| Crystal | Symmetry | Method | Result | experiment |
|---|---|---|---|---|
| KNa2Zn3Sb3 | P-6m2 | r2SCAN | E_f -0.5 eV atom⁻¹ | - |
| Ca12Ni2Sn3 | I4/mmm | r2SCAN | theoretical density 3.08 g/cm^3; E_hull (compound itself excluded from the hull) 58 meV/atom; cohesive energy 2.97 eV atom⁻¹; DOS(EF) 0.29 per eV per atom | - |
| Mn2Rh4PtAlB2 | P2/m | r2SCAN | E_f -0.7 eV atom⁻¹ | - |
| Na3LuO3 | P63/mmc | DD-r²SCANH with spin-orbit coupling | Eg^dir − Eg (DD-r2SCANH) 0.00 eV | - |
| Rb2PbCl4 | I4/mmm | r²SCAN+rVV10 | E_f -1.9 eV atom⁻¹ | - |
| MnFeO(AsO4) | C2/c | r2SCAN | net magnetization 0.0 Bohr magnetons per atom | - |
| Li3BeO(PO4) | Pna21 | HSE06 | E_f -2.5 eV atom⁻¹ | - |
| LuBeC | P42/mmc | r2SCAN | theoretical density 8.14 g/cm^3; cohesive energy 5.60 eV atom⁻¹; DOS(EF) 0.56 per eV per atom | - |
| Rb2CrI4 | Cmce | r²SCAN+rVV10 | E_f -1.2 eV atom⁻¹ | - |
| TiTcO4 | Cmmm | r²SCAN+U | theoretical density 5.38 g/cm^3; E_hull (compound itself excluded from the hull) 11 meV/atom | - |
| CuMn2O4 | R-3m | r2SCAN | maximum local magnetic moment 3.72 Bohr magnetons; μ_0M_s 0.40 T; modulus of the electron spin polarization P(EF) 8 %; energetic preference for ferromagnetism over the lowest-lying alternative ordering -28 meV per magnetic atom | - |
| Hf3ZrBN3 | Pm-3m | r2SCAN | E_f -1.7 eV atom⁻¹ | - |
| SrBe2(PO4)2 | P321 | r2SCAN | theoretical density 3.17 g/cm^3; E_hull (compound itself excluded from the hull) 11 meV/atom; cohesive energy 5.91 eV atom⁻¹ | SrBe2(PO4)2 (strontiohurlbutite, P21/c): density 3.244 g/cm³ (calculated from X-ray cell, X-ray diffraction) |
| Ti7O9 | C2/m | r2SCAN | net magnetization 0.0 Bohr magnetons per atom | - |
| Hf6NiAs2 | P-62m | r2SCAN | volume per atom 19 Å3/atom | - |
| Li2Ti3Br8 | P3m1 | r2SCAN | net magnetization 0.0 Bohr magnetons per atom | - |